Computed values

[rev-vdW-DF2] SiI2N(CH3)2* → N(CH3)2* + SiI2* on the Si-terminated C49-TiSi2(021) surface (a < c < b) (remark: not checked against measurements; an adsorbate has partly split): surface reaction energy ΔE, each adsorbate in its own cell = -0.25 eV
[r2SCAN meta-GGA] m-zirconium(IV) oxide, N replacing O neighboring F replacing O, defect charge 0, O sites with CN = 3 (host O–Zr 2.05–2.16 Å) and CN = 4 (host O–Zr 2.15–2.27 Å) (remark: such values missed their lab check): initial-state chemical shift of the oxygen 1s binding energy for one atom 4.0 Å from the centre of the defect, referenced to the perfect lattice = 0.07 eV, initial-state chemical shift of the oxygen 1s binding energy for one atom 4.8 Å from the centre of the defect, referenced to the perfect lattice = -0.16 eV, initial-state chemical shift of the oxygen 1s binding energy for one atom 5.1 Å from the centre of the defect, referenced to the perfect lattice = 0.18 eV, initial-state chemical shift of the oxygen 1s binding energy for one atom 5.2 Å from the centre of the defect, referenced to the perfect lattice = 0.14 eV
[r2SCAN+rVV10] GaN (wurtzite), Ge content 6.25% of cation sites, compensating cation vacancies 2.08% of cation sites, fully relaxed, single Ga44Ge3N48 SQS, single domain (remark: not checked against measurements): stiffness tensor element c11 = 350 GPa, stiffness tensor element c12 = 130 GPa, stiffness tensor element c13 = 94 GPa, stiffness tensor element c33 = 387 GPa, stiffness tensor element c44 = 94 GPa
[HSE06-D3(BJ)//r2SCAN+rVV10] non-crystalline SiO2 with 4.1 surface OH groups per square nanometer, reaction O-H* + Ru(acac)2(CO)2 → O-Ru(acac)(CO)2* + Hacac (Ru(acac)2(CO)2 = bis(acetylacetonato)dicarbonylruthenium) at a full inhibitor layer of acetic acid (bound by AcOH + OH* → C2H3O2* + H2O; 3.4 per nm²), A = 1.45 nm² per cell (remark: not checked against measurements; crowded by its periodic images; from a constrained structure, not a true saddle; one patch of a glass that a learned potential made; other bonds change too; the slab has a lower form): Ea from the adsorbed state = 2.45 eV
[ωB97M-V/C-PCM//B3LYP-D4] the aqueous cleavage of the Si-H bond of SiH(SiH3)2-H (a cluster model of silicon) by HF2⁻ with NH4⁺, 3 further explicit waters, etchant at 1 mol/L, its parts already together, associative path (remark: this method missed its lab check): overall free-energy barrier ΔG‡ (25 °C, largest climb from the reactants or any earlier minimum) = 88.9 kJ mol⁻¹, log10 of the pseudo-first-order Eyring rate constant per bond in s⁻¹ at 25 °C and 1 mol/L preassociated etchant = -2.8
[RPBE + a Boltzmann size-effect model] YRh2Si2 (I4/mmm), averaged over orientations, single crystal with fully diffuse surfaces (remark: not checked against measurements; its bulk resistivity comes from a calculation that missed its lab check): line resistivity at 295 K (5 nm CD, aspect ratio 1) = 57.6 micro-ohm cm, line resistivity at 295 K (10 nm CD, aspect ratio 1) = 40.0 micro-ohm cm, line resistivity at 295 K (20 nm CD, aspect ratio 1) = 31.0 micro-ohm cm, line resistivity at 295 K (50 nm CD, aspect ratio 1) = 25.8 micro-ohm cm
[PBE0-D3(BJ)//ωB97M-V] gas-phase reaction InCl2(NHEt) → InCl2(NH2) + C2H4 (remark: not checked against measurements): one-step enthalpic barrier at 298 K = 253.7 kJ mol⁻¹
[ωB97X-D3(BJ)] gaseous GaCl2(OPh)⁺, doublet, cation of: dichloro(phenoxo)gallium: Hirshfeld spin population on the phenoxo ligand = 0.98
[LAK on r2SCAN geometries] amorphous InGaZnO4 (cooled at 270 K/ps), Ga atom (neighbours O at 1.88, 1.89, 1.93, 1.93 and 2.06 Å; nearest metal Zn at 2.96 Å; 2.49 Å from the defect) at interstitial H (charge +1; as a hydroxyl; nearest metals Ga at 2.3 Å, In at 2.5 Å, Ga at 2.5 Å, Zn at 2.6 Å and Ga at 2.7 Å) (remark: such values missed their lab check; a learned potential made the glass; the sign means little, as η is near 1): C_Q (e²qQ/h) of ⁷¹Ga = 16.1 MHz, ηQ = 0.95
[GGA-PBEsol] wurtzite Al0.75Sc0.25N with Zn on 2.08% of the cation sites and O on 2.08% of the anion sites, stress-free, one quasi-random Al35Sc12ZnN47O cell: c-axis longitudinal speed of sound under open-circuit conditions = 8.95 km/s
[HSE06-D3(BJ) on r2SCAN+rVV10 geometries] AbA CaC AcA CbC stacking polytype of 4-layer MoS2, atomic planes listed from the bottom, A/B/C for anions and a/b/c for cations (remark: not checked against measurements): Δφ (electrostatic potential in vacuum, above minus below) = 0.0 mV, P_2D (out of plane, positive upward) = 0.000 pC/m
[ωB97M-V/SMD//B3LYP-D4 with 12 explicit outer waters] aqueous equilibrium C4H16N3³⁺ ⇌ C4H15N3²⁺ + H⁺, ligand, in any protonation state: diethylenetriamine (remark: the method's mean absolute error on like measurements is 1.1 log units): acid dissociation constant (pKa) at 25 °C = 5.6, standard Gibbs free energy of reaction at 25 °C = 32.0 kJ mol⁻¹
[scalar-relativistic r2SCAN] an isolated pair of neutral Rh and Ta atoms, lowest electronic state found, positive if the Ta end is positive: dipole moment function μ(R) at R = 0.8 Å = 0.77 D, dipole moment function μ(R) at R = 0.9 Å = 2.12 D, dipole moment function μ(R) at R = 1 Å = 1.73 D, dipole moment function μ(R) at R = 1.1 Å = 1.50 D, dipole moment function μ(R) at R = 1.2 Å = 1.21 D, dipole moment function μ(R) at R = 1.3 Å = 0.59 D
[binary-encounter-Bethe (BEB) theory on Hartree-Fock orbitals with an ωB97M-V threshold] gaseous SiMe2(NC4H8), name: dimethyl(pyrrolidino)silicon (remark: not checked against measurements): 8 eV total electron ionisation (EI) cross-section = 0.404 Å², 10 eV total electron ionisation (EI) cross-section = 0.859 Å², 12 eV total electron ionisation (EI) cross-section = 1.45 Å², 15 eV total electron ionisation (EI) cross-section = 3.19 Å², 20 eV total electron ionisation (EI) cross-section = 7.79 Å², 30 eV total electron ionisation (EI) cross-section = 14.6 Å²
[HSE06 hybrid DFT] perovskite PdLaO3, at the r2SCAN equilibrium geometry, lattice constants ordered c < a < b: Sharvin conductance per unit area through the (001) plane = 0.477 ×10¹⁵ S/m², Sharvin conductance per unit area through the (100) plane = 0.513 ×10¹⁵ S/m², Sharvin conductance per unit area through the (010) plane = 0.174 ×10¹⁵ S/m², Sharvin conductance per unit area through the (110) plane = 0.423 ×10¹⁵ S/m², Sharvin conductance per unit area through the (101) plane = 0.417 ×10¹⁵ S/m², Sharvin conductance per unit area through the (011) plane = 0.400 ×10¹⁵ S/m²
[r2SCAN ΔSCF] amorphous In-Ga-Zn oxide (In:Ga:Zn = 1:4:1), Ga atom (neighbours O at 1.89, 1.91, 1.92, 1.94 and 2.20 Å; nearest metal Ga at 3.00 Å; 2.07 Å from the defect) at an O vacancy (charge +2; the missing O was bonded to 1 In and 2 Ga; nearest metals Ga at 2.1 Å, Ga at 2.3 Å, Ga at 2.5 Å, In at 2.9 Å and Ga at 2.9 Å) (remark: not checked against measurements; a learned potential made the glass; without the cell's charged background, about 0.2 eV higher per unit of positive charge): XPS chemical shift ΔEb of the Ga 2p level relative to its mean in the defect-free film = 0.77 eV
[r2SCAN on r2SCAN+rVV10 geometries] clean Ru(0001), surface Ru atom (bonded to H and 9 Ru; level with the adsorbate-free surface's top heavy atom; one of 6 alike) beside the adsorbed product of the step H2 → H* + H* (H2 dissociates at a bond to H), adsorbed at a surface density of 0.99 × 10¹⁴ per cm² (remark: the product may have lower forms): ground-state q_Bader(Ru) = 0.02 e, Ru Bader charge (core-hole state, incl. hole charge) = -0.26 e
[PBEsol + Landauer transport] C at the asymmetric 31° grain boundary (-5 -3 4)/(-3 2 1) in θ-CuAl2, lowest arrangement found, 5.44 solute atoms per nm² (remark: the same calculation in r2SCAN missed its lab check on pure metals' clean boundaries; the solute changed the boundary's structure; a lower structure may exist): impurity-induced excess boundary resistance (resistance × area) = 0.345 fΩ m², specific resistance = 1.28 fΩ m², average probability that an electron coming from the (-5 -3 4) grain is reflected = 56.3 %, average probability that an electron coming from the (-3 2 1) grain is reflected = 54.9 %, ballistic Landauer conductance per unit area = 0.4353 ×10¹⁵ S/m²
[HSE06 on r2SCAN+rVV10 geometries] Sc-doped wurtzite GaN with Sc on 33.3% of cation sites, confined to alternate (0001) planes, unstrained Ga32Sc16N48 supercell (remark: this method missed its lab check): calculated Eg (counting any defect levels) = 3.54 eV
[B3LYP-D4/C-PCM] third intermediate in the aqueous cleavage of the Si-N bond of Si(NH2)2(OH)-N(SiH3)2 (a cluster model of silicon nitride) by HF, 3 further explicit waters, etchant at 1 mol/L, associative path; at this point: adduct: Si–N_LG distance (LG: leaving group) = 1.836 Å, silicon–fluorine distance in the new bond = 1.727 Å, angle between the newly formed bond and the leaving-group bond = 90 °
[RPBE//rev-vdW-DF2] CF2O(ads) on Mo(110) (remark: the same calculation in rev-vdW-DF2 missed its lab check; some starts fell apart, so it may be short-lived): adsorption energy ΔE_ads (exothermic negative) = -0.50 eV, formation energy (gas-phase reference states: H2O, CH4, HF, H2) = 2.49 eV
[PBE0-D3(BJ)//ωB97X-D3(BJ)] gas-phase dissociative electron attachment e⁻ + TiCpH → TiH + Cp⁻ (remark: not checked against measurements): 0 K thermochemical limit for the reaction = 2.53 eV
[PBE0-D3(BJ)//ωB97X-D3(BJ)] the gas-phase dissociative ionization e⁻ + Mo(NtBu)2(OH)2 → Mo(NtBu)2(OH)⁺ + OH + 2 e⁻ (remark: not checked against measurements): 0 K thermochemical limit for the reaction = 11.24 eV
[r2SCAN+rVV10//rev-vdW-DF2] Mo(HBr)(NH)Br2 adsorbed on the Mo/N-terminated (001) surface of β-Mo2N (remark: the same calculation in rev-vdW-DF2 missed its lab check; some starts fell apart, so it may be short-lived): formation energy (reference phases: Mo(s), HBr(g), NH3(g), H2(g)) = -4.34 eV
[RPBE//rev-vdW-DF2] CH adsorbed on Rh(111) precovered with 15.9 Zn per nm², 1.01 nm² cell (remark: the same calculation in rev-vdW-DF2 missed its lab check on clean surfaces): formation energy with CH4(g) and H2(g) as reference states = 3.32 eV, E_ads − E_ads(clean surface), positive if weaker = 2.30 eV
[PBE0-D3(BJ)//ωB97X-D3(BJ)] gas-phase dissociative electron attachment e⁻ + GaHMe → GaMe + H⁻ (remark: not checked against measurements): 0 K thermochemical limit for the reaction = 1.02 eV
[r2SCAN with HSE06 band edges + a polaron self-interaction correction] ordered Hf0.5Zr0.5O2 (P2_1), Y replacing Zr, ordered alloy, at the chemical-potential limit that minimizes the defect formation energy, μ_Y = -8.3 eV and μ_Zr = -9.04 eV referenced to the elements (remark: not checked against measurements): E_form at the VBM (q = 0) = 1.84 eV
[ωB97M-V//ωB97X-D3(BJ)] gas-phase reaction MoOF4 + Si(OH)(OSiH3)3 → MoO(OSi(OSiH3)3)F3 + HF, second reactant: a molecular model of a lone silanol; surface modeled: silica: Eckart tunneling correction factor for the highest transition state at 100 °C = 1.5, Eckart tunneling correction factor for the highest transition state at 200 °C = 1.3, Eckart tunneling correction factor for the highest transition state at 300 °C = 1.2, Eckart tunneling correction factor for the highest transition state at 400 °C = 1.1
[DD-RSH-CAM] C (Fd-3m), Li on C's site: maximum stable charge state, q_max = 1 e, q_min (lowest stable charge state) = -3 e
[HSE06 on r2SCAN geometries] zinc monosulfide (F-43m), coherent (111) twin boundary, rotation twin, 3% tensile strain normal to the plane, including the work done against that constant stress, repeat distance 36 Å (remark: not checked against measurements; a shift away from the gap comes only from the repetition): calculated bandgap narrowing = -0.003 eV, valence-band offset relative to the perfect crystal (positive when the edge is higher) = 0.002 eV, conduction band offset relative to the perfect crystal (positive upward) = 0.005 eV
[B3LYP-D4/C-PCM] aqueous SiH-NH at a corner of the cage Si4(NH)6, whose other corners bear H, prior to attack on the bond marked by the dash: Si–N_LG distance (LG: leaving group) = 1.748 Å
[r2SCAN+rVV10] hydroxylated m-HfO2(-111) surface (OH coverage: 2.3 nm⁻² terminal, 2.3 nm⁻² bridging), band of the O-H stretch of hydrogen-bonded OH bonded to two Hf (2 modes per cell) at the reacting site before the step OH* + EtSH → SEt* + H2O, in-plane cell area of 1.3 nm² (remark: such values missed their lab check in r2SCAN+rVV10): harmonic vibrational frequency (intensity-weighted average) = 3110 cm^-1, ν̃_harm with H replaced by ²H = 2269 cm^-1